Computed values

Task: estimate the GGA-PBEsol result for AuBiOTe (No. 67) (remark: without LO-TO splitting).
Answer: highest-frequency Γ mode without LO–TO splitting 369 1/cm

Q: What does r²SCAN give for Al2SSe2 (No. 44)?
A: The formation energy from the elements is -1.08 eV atom⁻¹.

Q: What does r²SCAN give for FrPb2F5 (No. 139) (remark: doubtful: two programs disagree under PBEsol)?
A: The static relative permittivity is 22.6.

Task: estimate the r²SCAN result for TaVCrRu (No. 99).
Answer: formation energy from the elements -0.24 eV atom⁻¹